Calculated properties

Task: estimate the HSE result for the (11-20) Th2N2S surface (P-3m1) (12.0 Å film).
Answer: mean distance to the nearest neighbour 2.427 Å, distance between the film's outermost nuclei 10.03 Å and shortest distance between two atoms 2.223 Å

Task: estimate the HSE result for the (001) surface of TiNi2Cu (Pmmn) (8.7 Å film).
Answer: density of states within about 0.2 eV of the Fermi level 0.478 states/eV per atom

Task: estimate the HSE result for a neutral As-on-Al antisite (4-fold site) in In3AlN2As2 (Pm) (32-atom cell).
Answer: density of states within about 0.4 eV of the Fermi level 0.046 states/eV per atom

Q: What does GGA-PBEsol give for the (010) surface of KCO2H (Cmcm) (10.2 Å film)?
A: The electron affinity is 2.45 eV.

Q: What does optPBE-vdW give for the (0001) Mg4Zn3 surface (P63/m) (4.6 Å film) (remark: doubtful: the k-mesh, or the interpolation on it, may be too coarse)?
A: The density of states within about 0.2 eV of the Fermi level is 0.287 states/eV per atom.

Task: estimate the r²SCAN result for the (100) CsLiI2 surface (Immm) (11.7 Å film).
Answer: mean distance to the nearest neighbour 2.976 Å, distance between the film's outermost nuclei 9.504 Å and shortest distance between two atoms 2.639 Å

Task: estimate the GGA-PBEsol result for CaLa2ZrO6 (R-3).
Answer: elastic constant C13 40.19 GPa, elastic constant C33 139.4 GPa, elastic constant C44 47.78 GPa, Poisson's ratio (Hill average) 0.263, longitudinal speed of sound in a polycrystal 5.522 km/s and transverse speed of sound in a polycrystal 3.130 km/s

Task: estimate the r2SCAN+SOC result for the (100) Sc3Sb2Te surface (C2/m) (14.5 Å film).
Answer: work function 3.57 eV

Q: What does MACE-MPA-0 (machine-learned potential) give for Zr4Fe3RuCo16 (P-43m)?
A: The volume is 13.0 Å³ per atom.

Q: What does HSE give for the (0001) Ag2ZrCl6 surface (R-3) (5.8 Å film)?
A: The ionization energy is 8.07 eV.

Task: estimate the HSE result for the (100) surface of Cu2SiSSe2 (Cmc21) (5.7 Å film).
Answer: ionization energy 5.83 eV

Task: estimate the r²SCAN result for the (010) surface of Ag5Cu4 (Fmmm) (8.1 Å film).
Answer: density of states within about 0.2 eV of the Fermi level 0.338 states/eV per atom